Calculated properties

| Crystal | Symmetry | Case | Theory | Remark | Result |
|---|---|---|---|---|---|
| MoBr* + * → Mo* + Br* on Si-terminated tetragonal MoSi2(112), with * a surface site | - | - | RPBE//rev-vdW-DF2 | - | ETS − EIS, with the adsorbed reactant as initial state 0.97 eV |
| one Bi atom on free-standing monolayer 1H-MoSe2 with a vacancy of one Mo and three of its Se neighbours (cut from the upper face) | - | at the transition state for passing through | r2SCAN+rVV10 | - | z − z_mid, with z_mid the mid-plane of the sheet -0.88 Å; q_Bader(Bi) 0.42 e; Hirshfeld magnetic moment of Bi 0.07 μ_B; total magnetisation 1 μ_B; nearest-neighbour Bi–Se distance 2.72 Å; nearest-neighbour Bi–Mo distance 2.75 Å |
| InGaZnO4 in a low-density amorphous state at 4.75 g/cm³ | - | O atom (bonded to 1 In and 2 Zn; 3.28 Å from the defect) at interstitial H (charge +1; as a hydroxyl; nearest metals In at 2.6 Å, In at 2.6 Å, In at 3.0 Å, Ga at 3.0 Å and Zn at 3.3 Å) | HSE06 on r2SCAN geometries | such values missed their lab check; a learned potential made the glass | oxygen-17 quadrupolar coupling C_Q 4.91 MHz |
| initially bare rutile TiO2(110), after adsorbing 5.2 HF per nm² | - | 1.15 nm² cell | r2SCAN+rVV10 | a rebuilt layer, which a real surface needn't reach; from a provisional projection; sensitive to the slab's thickness | initial mean ICOHP of intact Ti–O backbonds, surface Ti later bonded to 1 added F -4.09 eV; post-modification mean ICOHP of surviving back bonds to O at surface Ti bonded to 1 added F -4.25 eV |
| the gas-phase reaction Ir(EtCp)(cod) → Ir(cod) + EtCp | - | cod: 1,5-cyclooctadiene | a collision-limit estimate on CCSD(T)//PBE0-D3(BJ) with Lindemann falloff | not checked against measurements | lg(k_upper / s⁻¹) at 300 °C, 100 Pa of N2 -22.8 |
| amorphous HfO2 surface with an OH density of 6.7 nm⁻² | - | bis(ethylcyclopentadienyl)ruthenium adsorbed on a full inhibitor layer of butanethiol (bound by BuSH + OH* → C4H9S* + H2O; 3.3 per nm²), less one molecule per cell,, simulation cell cross-section 1.19 nm² | transition-state theory on HSE06-D3(BJ)//r2SCAN+rVV10 | not checked against measurements; one patch of a glass that a learned potential made; with estimated vibrations | Arrhenius activation energy of molecular desorption at 250 °C 1.03 eV; log10[k_des,mol (s⁻¹)] at 150 °C 5.9; log10[k_des,mol (s⁻¹)] at 250 °C 8.3; log10[k_des,mol (s⁻¹)] at 350 °C 9.9 |
| Σ21 (111) twist grain boundary in diamond-cubic Ge | - | - | DFT (PBEsol) | not checked against measurements | work of separation 1.76 J m-2 |
| the gas-phase dissociative electron attachment e⁻ + SnMe3(GeH3) → SnMe3⁻ + GeH3 | - | - | PBE0-D3(BJ)//ωB97X-D3(BJ) | not checked against measurements | thermochemical threshold Eth(0 K) 1.29 eV |
| the gas-phase reaction GaH2(NMe2) → GaH3 + MeN=CH2 | - | - | transition-state theory on ωB97M(2)//PBE0-D3(BJ) | not checked against measurements | log10 k∞ (s⁻¹) at 200 °C -5.1; log10 k∞ (s⁻¹) at 300 °C -1.8; log10 k∞ (s⁻¹) at 400 °C 0.5 |
| reaction Ir(MeCp)(chd)* + O* → Ir(cyclo[C(CH2)CHCHCHCH])(chd)* + OH* on Ir(111) precovered with 5.0 O per nm² | - | 1.61 nm² cell, chd: 1,3-cyclohexadiene | r2SCAN+rVV10//rev-vdW-DF2 | the same calculation in rev-vdW-DF2 missed its lab check on clean surfaces' barriers | activation energy relative to the separately adsorbed reactants 1.23 eV |
| Se adatom on free-standing monolayer SnSe (puckered) | - | - | rev-vdW-DF2 | such values missed their lab check | ε(+2/0) − Ev -0.31 eV; Ec − ε(+2/0) 1.32 eV; absolute (+2/0) transition level (vacuum level = 0) -4.84 eV; ε(0/−2) − Ev 0.60 eV; Ec − ε(0/−2) 0.42 eV; absolute (0/-2) transition level (vacuum level = 0) -3.94 eV |
| a single Al adatom on bare NiAl(110) | - | - | transition-state theory on r2SCAN+rVV10 | this method missed its lab check on barriers; the prefactor is assumed, and may be tenfold off | hopping rate per path in the easiest direction at 25 °C 1.3e+06 s⁻¹; hopping rate per path in the easiest direction at 100 °C 2.6e+07 s⁻¹; hopping rate per path in the easiest direction at 250 °C 8e+08 s⁻¹; hopping rate per path in the easiest direction at 400 °C 5.3e+09 s⁻¹ |
| C vacancy near the SiO2/4H-SiC interface, with SiO2 on both polar faces | - | 3.1 Å inside 4H-SiC from interface 2, where its C face (000-1) meets SiO2, site bonded to 4 Si | HSE06 hybrid DFT | one site in one model; the carrier is trapped on other atoms nearby | net spin magnetic moment in charge state 0 0.00 μ_B; shortest Si–Si internuclear distance across the vacancy with defect charge q = 0 2.98 Å |
| amorphous InGaZnO_x (In/Ga/Zn molar ratio 4/1/1) | - | Zn atom (bonded to 4 O at 1.93 to 2.14 Å), quenched structure 1, no defects | LAK on r2SCAN geometries | such values missed their lab check; a learned potential made the glass | electric quadrupole interaction constant C_Q(⁶⁷Zn) 25.3 MHz |
| the product complex of the gas-phase ligand exchange HfF4 + Al(CH3)3 → Hf(CH3)F3 + Al(CH3)2F | - | singlet | PBE0-D3(BJ)//ωB97X-D3(BJ) | not checked against measurements | 298 K enthalpy referenced to the isolated reactants -130.2 kJ mol⁻¹ |
| a-In-Zn-O (cation ratio In:Zn = 1:3) | - | O atom (bonded to 1 In and 4 Zn; 2.82 Å from the defect) at an O vacancy holding one H (charge -1; as H on metal; the missing O was bonded to 2 In and 2 Zn; nearest metals Zn at 1.8 Å, In at 2.0 Å, In at 2.3 Å, Zn at 2.4 Å and Zn at 3.3 Å) | HSE06 on r2SCAN geometries | such values missed their lab check; a learned potential made the glass; it may ionize in a larger cell; metals trap two of the electrons, and in HSE06 such forms are almost never as stable as charge +1 | oxygen-17 quadrupolar coupling C_Q 1.80 MHz |
| gas-phase dissociative electron attachment e⁻ + SnCl3(StBu) → SnCl2(StBu)⁻ + Cl | - | - | r2SCAN-D4//ωB97X-D3(BJ) | not checked against measurements | thermochemical threshold Eth(0 K) 0.08 eV |
| process 1/2 Ga2I6 (solid) → GaI3 (gas) | - | molecular crystal, sp. gr. P21/c, Z(primitive) = 2 | rev-vdW-DF2 | this method missed its lab check on differences between like compounds | Δ_subE_ZPE -1.3 kJ mol⁻¹ |
| gas-phase dissociative electron attachment e⁻ + SnCl4(NCMe) → SnCl4⁻ + MeCN | - | NCMe: acetonitrile | PBE0-D3(BJ)//ωB97X-D3(BJ) | not checked against measurements | thermochemical threshold Eth(0 K) -2.21 eV |
| Mo(110)-(2×1)-O (θ = 1/2, 3-fold hollow sites) | - | surface Mo atom (bonded to O and 10 Mo, and to Cl of the adsorbate; 1.1 Å below the adsorbate-free surface's top heavy atom; one of 2 alike) beside reacted SiH2Cl2 (split into ClH2Si (on O) and Cl (on Mo)), adsorbate coverage of 0.89 per nm² | PBEsol ΔSCF on r2SCAN+rVV10 geometries | its lab check passed, but had no case like this; other products may be lower | BE(Mo 3d5/2) relative to the Fermi edge with single-line experimental calibration 228.06 eV; Mo 3d5/2 core-level shift with respect to the substrate line 0.16 eV |
| SiO2 on Si0.75Ge0.25(110) strained to Si | - | interstitial H (charge +1; 7.8 Å into the Si0.75Ge0.25 from the interface; nearest its centre are H at 0.0 Å, Si at 1.6 Å and Si at 1.6 Å) in a stack | PBEsol on HSE06 geometries | atoms' shifts narrowly missed their lab check; one small model of the interface | initial-state contribution to the defect-induced Si 2p binding-energy shift of an atom 3.6 Å from the defect's center 0.28 eV; initial-state contribution to the defect-induced Ge 2p binding-energy shift of an atom 3.7 Å from the defect's center 0.27 eV; defect-induced Si 2p core-level binding energy shift (initial-state approximation, mean of 2 atoms at 3.7 Å from the defect centre) 0.28 eV; defect-induced Si 2p core-level binding energy shift (initial-state approximation, mean of 2 atoms at 4.0 Å from the defect centre) 0.27 eV; defect-induced Si 2p core-level binding energy shift (initial-state approximation, mean of 2 atoms at 4.1 Å from the defect centre) 0.27 eV |
| orthorhombic Al3Ni | Pnma, #62 | migration of a lattice Ni atom into a neighboring V_Ni site, jump vector (0.5, 0, -0.39) in fractional coordinates, jump length 3.77 Å | RPBE | not checked against measurements; the jump passes through an intermediate minimum | activation barrier for the jump 2.71 eV |
| gas-phase dissociative ionization e⁻ + BMe2(NHMe) → BMe(NHMe) + CH3⁺ + 2 e⁻ | - | - | PBE0-D3(BJ)//ωB97X-D3(BJ) | not checked against measurements | thermochemical threshold Eth(0 K) 14.24 eV |
| (101) surface of α-cristobalite SiO2 with a single-silanol density of 4.9 nm⁻² | - | etch step (*O)3SiBr + HF(g) + H2O(g) → (*O)3SiF + HBr(g) + H2O(g) (HF replacing Br, with H2O as the proton's relay), supercell cross-section 1.63 nm² | r2SCAN+rVV10 | - | outward surface dipole change per cell from before to after the step, with any gas-phase product removed 0.07 e Å |
| zinc-blende GaSb | F-43m, #216 | arsenic-on-gallium substitution (AsGa), each chemical potential set to the energy per atom of the pure element | rev-vdW-DF2 with HSE06 band edges | an unsure finite-size correction; not checked against measurements | E_form (EF at midgap) 1.53 eV; most stable charge state with the Fermi level at midgap 0.00 e |
| aqueous cleavage of the B-O bond of [B(OH)2F-OSiH3]⁻ (a cluster model of borosilicate glass) by acid hydrolysis with H3O⁺ | - | 3 additional explicit water molecules, 1 M etchant, dissociative pathway | LC-ωPBE-D3(BJ)/SMD//B3LYP-D4 | this method missed its lab check | free energy of the pre-reaction complex with respect to the isolated reactants at 25 °C -5.8 kJ mol⁻¹; Gibbs energy of the first transition state relative to the separated reactants (B-O breaks, 25 °C) 32.4 kJ/mol; free-energy change at 25 °C from the separated reactants to the intermediate with the bond broken and the site left vacant 9.6 kJ mol⁻¹; relative free energy of TS2 at 25 °C (B-O bond formation, separated reactants taken as zero) 32.1 kJ mol⁻¹; ΔG of the product complex vs. separated reactants (25 °C) 7.8 kJ mol⁻¹ |
| HfO2 with the monoclinic P21/c structure and dual cation substitution by Al (6.25%) and P (6.25%) | - | zero stress, one Hf28Al2P2O64 special quasirandom structure (SQS) | r2SCAN meta-GGA | not checked against measurements | smallest of the three pseudocubic lattice parameters 5.113 Å; length of the middle pseudocubic axis 5.149 Å; longest edge of the pseudocubic cell 5.324 Å |
| bond scission of adsorbed CHCHCHCCH that gives CHCCHCHC* and H* on copper (111) | - | - | RPBE//rev-vdW-DF2 | not checked against measurements | ΔE of reaction with adsorbates at infinite separation 0.52 eV |
| Si on S's site in free-standing monolayer 2H-MoS2 | - | - | HSE06 hybrid DFT | such sites, shapes and spins missed their lab check | total spin magnetisation (q = -2) 0.0 μ_B; nearest-neighbor Si–Mo distance in charge state -2 2.56 Å; Bader charge of the Si atom in charge state -2 0.11 e |
| amorphous In-Ga oxide (In:Ga = 3:1) | - | In atom (bonded to 5 O at 2.05 to 2.23 Å), defect-free, quenched sample 1 | LAK on r2SCAN geometries | such values missed their lab check, which had only other elements; a learned potential made the glass; the sign means little, as η is near 1 | QCC C_Q for In-115 118 MHz |
| (110) MgF2 surface | - | top Mg atom (originally bonded to 5 F) carrying 1 hfac (the surface has 1 F fewer), 1.58 nm^2 surface supercell | r2SCAN+rVV10 | - | atoms-in-molecules (AIM) Bader charge of Mg 1.80 e; overall QTAIM (Bader) charge of the ligands -0.90 e; Δz of the Mg atom (positive outward) 0.11 Å; minimum Mg-surface bond length 1.98 Å; remaining back-bond count of the Mg atom to the surface 5 |
| polar orthorhombic (Pca21) HfO2 with Pb on 3.12% of the cation sites and compensating vacancies on 1.56% of the O sites | - | stress-free, one quasi-random Hf31PbO63 cell, uniform polarization reversal with oxygen crossing the cation planes, through Pbcm | r2SCAN+rVV10 | not checked against measurements | energy barrier to polarisation reversal, ΔEb 158.3 meV per formula unit; ΔE(reversed − initial), same dopant site occupancy 0.0 meV per formula unit; spontaneous polarization Ps (half the switched charge along c) 66.3 μC cm⁻² |